Calculated properties

## AuCuIn2Sn4 (No. 156)
DFT (PBEsol) results
ΔH_f: -0.03 eV per atom

## PdPt5 (No. 12)
EAM (force field) results
mean atomic volume: 15.0 Å3/atom

## La2MgO5Pb (No. 71)
DD-r²SCANH results
calculated VBM–CBM gap: 3.14 eV

## CdCl6CsY (No. 149)
HSE06 hybrid DFT results
calculated VBM–CBM gap: 5.57 eV

## C7H9N (No. 15), at 6 GPa
HSE06+D3 results
lowest q = 0 optical phonon frequency ν_opt (minus sign if imaginary): 65.26 1/cm

## Hf2Ni4ZnAl (P-3m1)
DFT (PBEsol) results
mean atomic volume: 13.9 Å3/atom

## Br5Cs2Li2Na (No. 1), -1.5% strain applied along the [100] axis
GW (G0W0 from r²SCAN) results
calculated VBM–CBM gap: 6.82 eV

## Ga2In2STe3 (No. 156)
rev-vdW-DF2 results
mean atomic volume: 31.0 Å3/atom